Simulation summary

Q: What does r2SCAN molecular dynamics give for one impact of a neutral 75 eV Ar atom on clean Si(100)-p(2×2) (buckled dimers) + 13.5 F/nm² (normal incidence, aimed at a point 0.1 Å from the middle of the widest gap between the top atoms, trajectory passing 1.44 Å from F 0.5 Å below the top and 0.89 Å from Si 3.5 Å below the top, slab at 0 K, depth measured down from the host's highest atom, negative above it) (remark: one trajectory, not a mean)?
A: The gain in potential energy (at 21.5 fs) is 5.35 eV, the gain in potential energy (at 25.1 fs) is 8.16 eV, the gain in potential energy (at 32 fs) is 33.19 eV, the gain in potential energy (at 49.4 fs) is 23.98 eV, the gain in potential energy (at 166.3 fs) is 27.23 eV and the gain in potential energy (at 343.3 fs) is 17.09 eV.

Task: estimate the r2SCAN molecular dynamics result for the recoil ejection of WH from the surface of clean W(110) + 28.3 H/nm² (outward-normal kick to the whole WH group, 10 W-W and 4 W-H bonds to the surface, W 1.73 Å below the highest atom, 0.85 nm² cell, 0 K, one trajectory, 11.28 eV recoil).
Answer: gain in potential energy (at 178.2 fs) 8.92 eV, gain in potential energy (at 249.14 fs) 7.97 eV, gain in potential energy (at 332.56 fs) 7.97 eV and gain in potential energy (at 420.19 fs) 8.39 eV

Task: estimate the r2SCAN molecular dynamics result for one impact of a neutral 50 eV Ar atom on clean Si0.5Ge0.5(100) with the p(2×2) buckled-dimer reconstruction (55° from the surface normal, b = 1.65 Å from Ge (at the top) and b = 1.99 Å from Ge (1.5 Å below top), T_slab = 0 K, depth below the uppermost host atom, negative above) (remark: one trajectory, not a mean).
Answer: gain in potential energy (at 121.2 fs) 8.31 eV, gain in potential energy (at 162.3 fs) 9.32 eV and gain in potential energy (at 540.3 fs) 5.96 eV

Task: estimate the r2SCAN molecular dynamics result for the recoil ejection of O from the surface of uncovered rutile TiO2(110) surface (one trajectory, outermost O atom with 2 O-Ti bonds to the surface given 11.1 eV at 50° from the outward surface normal, random unshadowed azimuth, cell area 1.15 nm², T = 0 K).
Answer: gain in potential energy (at 7.31 fs) 2.40 eV, gain in potential energy (at 17.29 fs) 5.56 eV, gain in potential energy (at 34.46 fs) 8.03 eV, gain in potential energy (at 59.36 fs) 8.81 eV and gain in potential energy (at 83.94 fs) 9.01 eV

Task: estimate the r2SCAN molecular dynamics result for one impact of a neutral 25 eV Ar atom on initially bare TiN(100), after adding 8.4 O per nm² (incident along the normal, aimed at a point 0.1 Å from the highest Ti atom, on a line that passes 0.10 Å from Ti at the top and 1.90 Å from O 0.2 Å above the top, slab at 0 K, depths below the host's highest atom, negative above it) (remark: one trajectory, not a mean).
Answer: gain in potential energy (at 44.8 fs) 8.87 eV, gain in potential energy (at 63.7 fs) 10.50 eV, gain in potential energy (at 82 fs) 14.58 eV, gain in potential energy (at 122.3 fs) 13.21 eV and gain in potential energy (at 246.1 fs) 9.61 eV

Q: What does r2SCAN molecular dynamics give for the recoil ejection of AlF from the surface of rearranged form of amorphous Al2O3 with F, then modified (O replaced by 2 F: 1.8 per nm²) (13.15 eV recoil of AlF as a whole along the outward surface normal, with 1 Al-O and 3 Al-F bonds to the surface and Al 1.46 Å below the highest atom, 1.11 nm² cell, 0 K, single trajectory) (remark: a learned potential made the glass)?
A: The gain in potential energy (at 100.76 fs) is 9.76 eV and the gain in potential energy (at 121.87 fs) is 9.74 eV.

Q: What does r2SCAN molecular dynamics give for the recoil ejection of HfF from the surface of surface-fluorinated monoclinic HfO2(-111) (F areal density 18.3 nm⁻²) (22.28 eV outward normal kick, whole HfF moiety with shared ligands, anchored by 3 Hf-O, 3 Hf-F and 1 F-Hf bonds, Hf 2.23 Å below the highest atom, 1.31 nm² cell, 0 K, 1 trajectory)?
A: The gain in potential energy (at 103.39 fs) is 11.05 eV, the gain in potential energy (at 127.19 fs) is 12.67 eV, the gain in potential energy (at 151.1 fs) is 12.87 eV, the gain in potential energy (at 179.19 fs) is 13.31 eV, the gain in potential energy (at 206.18 fs) is 13.17 eV and the gain in potential energy (at 233.1 fs) is 12.54 eV.

Q: What does r2SCAN molecular dynamics give for one impact of a neutral 15 eV Ar atom on clean MgO(100) surface (impinging along the normal 0.1 Å from the top atom (O), path 0.09 Å from O at the top and 0.10 Å from Mg sunk 2.1 Å below the top, 0 K substrate, depth positive below the host's top atom, negative above) (remark: the total energy wasn't well conserved; one trajectory, not a mean)?
A: The gain in potential energy (at 76.3 fs) is 8.47 eV, the gain in potential energy (at 94.1 fs) is 5.37 eV, the gain in potential energy (at 109.1 fs) is 5.92 eV, the gain in potential energy (at 124.1 fs) is 5.92 eV, the gain in potential energy (at 139.1 fs) is 4.81 eV and the gain in potential energy (at 181.1 fs) is 6.46 eV.

Task: estimate the r2SCAN molecular dynamics result for one impact of a neutral 25 eV Ar atom on β-phase Si3N4(0001) functionalized with 6.0 NH2 nm⁻² and 6.0 NH nm⁻² (θ = 0°, aim point 0.1 Å from the topmost Si atom, impact parameters 0.52 Å to H at 0.9 Å above the top and 0.98 Å to N at the top, T = 0 K, depth positive below the host's topmost atom and negative above) (remark: one trajectory, not a mean).
Answer: gain in potential energy (at 203.9 fs) 7.90 eV

Task: estimate the r2SCAN molecular dynamics result for the recoil ejection of S from the surface of clean Mo(110) + 1.2 S/nm² (0.84 nm² slab at 0 K, outermost S with 4 bonds to substrate Mo, launched at 6.759 eV along the outward normal, single run).
Answer: gain in potential energy (at 8.59 fs) 1.20 eV, gain in potential energy (at 18.82 fs) 3.22 eV, gain in potential energy (at 32.4 fs) 4.84 eV, gain in potential energy (at 47.91 fs) 5.49 eV, gain in potential energy (at 72.15 fs) 6.01 eV and gain in potential energy (at 101.88 fs) 6.32 eV

Task: estimate the r2SCAN molecular dynamics result for the recoil ejection of ZnCl from the surface of a-InGaZnO4 dosed with 6.0 HCl per nm², starting from the bare surface (4.814 eV recoil of ZnCl as a whole along the outward surface normal, with 1 Zn-O and 2 Zn-Cl bonds to the surface and Zn 1.76 Å below the highest atom, 1.16 nm² cell, 0 K, single trajectory) (remark: may be off, as the trajectory didn't conserve energy well; a learned potential made the glass).
Answer: gain in potential energy (at 181.3 fs) 2.53 eV and gain in potential energy (at 245.8 fs) 2.53 eV

Task: estimate the r2SCAN molecular dynamics result for one impact of a neutral 25 eV Ar atom on α-quartz SiO2(0001) with 9.7 geminal silanol groups/nm², dosed with 2.8 HF/nm² (incident along the normal, on a line that passes 1.49 Å from H 2.4 Å above the top and 1.65 Å from O 1.6 Å above the top, slab at 0 K, depths below the host's highest atom, negative above it) (remark: the total energy wasn't well conserved; one trajectory, not a mean).
Answer: gain in potential energy (at 345.2 fs) 7.75 eV and gain in potential energy (at 385.7 fs) 8.46 eV

Q: What does r2SCAN molecular dynamics give for one impact of a neutral 25 eV Kr atom on bare (111) face of Cu (target at 0 K, bombarded at normal incidence, line of incidence 0.71 and 1.90 Å from two Cu atoms in the top surface plane, depth zero at the highest host atom, negative on the vacuum side) (remark: one trajectory, not a mean)?
A: The gain in potential energy (at 54.4 fs) is 9.79 eV, the gain in potential energy (at 95.3 fs) is 12.89 eV, the gain in potential energy (at 175.7 fs) is 13.19 eV, the gain in potential energy (at 247.4 fs) is 7.54 eV, the gain in potential energy (at 285.3 fs) is 7.05 eV and the gain in potential energy (at 355.7 fs) is 6.12 eV.

Task: estimate the r2SCAN molecular dynamics result for the recoil ejection of Ta from the surface of bare Ta(100) (kick along the outward normal to the Ta atom, which has 9 Ta-Ta bonds to the surface and is outermost, 0.87 nm² cell at 0 K, one trajectory after a recoil of 9.841 eV).
Answer: gain in potential energy (at 16.53 fs) 1.02 eV, gain in potential energy (at 35.06 fs) 2.92 eV, gain in potential energy (at 52.64 fs) 4.41 eV, gain in potential energy (at 77.42 fs) 6.00 eV, gain in potential energy (at 107.81 fs) 7.25 eV and gain in potential energy (at 143.53 fs) 8.09 eV

Task: estimate the r2SCAN molecular dynamics result for the recoil ejection of Mo from the surface of monolayer of MoS2, then modified (S replaced by F: 1.4 per nm²) (kick along the outward normal to the Mo atom, which has 5 Mo-S and 1 Mo-F bonds to the surface and lies 1.58 Å below the highest atom, 1.40 nm² cell at 0 K, one trajectory after a recoil of 17.59 eV).
Answer: gain in potential energy (at 9.12 fs) 3.29 eV, gain in potential energy (at 20.53 fs) 6.04 eV, gain in potential energy (at 34.86 fs) 6.77 eV, gain in potential energy (at 47.66 fs) 9.28 eV, gain in potential energy (at 63.47 fs) 10.47 eV and gain in potential energy (at 77.3 fs) 10.18 eV

Q: What does r2SCAN molecular dynamics give for the recoil ejection of O from the surface of clean RuO2(110) surface (1.18 nm² slab at 0 K, outermost O with 2 bonds to substrate Ru, launched at 6.021 eV along the outward normal, single run)?
A: The gain in potential energy (at 6.6 fs) is 1.52 eV, the gain in potential energy (at 14.87 fs) is 3.43 eV, the gain in potential energy (at 26.24 fs) is 4.70 eV, the gain in potential energy (at 39.36 fs) is 5.22 eV and the gain in potential energy (at 60.36 fs) is 5.51 eV.

Q: What does r2SCAN molecular dynamics give for the recoil ejection of Ru from the surface of Ru(0001), with a full layer of H in fcc hollows (kick along the outward normal to Ru, 9 Ru-Ru and 3 Ru-H bonds to the surface, 1.04 Å below the highest atom, 1.01 nm² cell at 0 K, one trajectory at 8.639 eV recoil)?
A: The gain in potential energy (at 139.39 fs) is 7.68 eV and the gain in potential energy (at 185.59 fs) is 7.74 eV.